Simulation summary

r2SCAN run on tetragonal MnCr3Ga4 (P4/mmm, no. 123) finished: total magnetic moment per atom = 1.37 μ_B/atom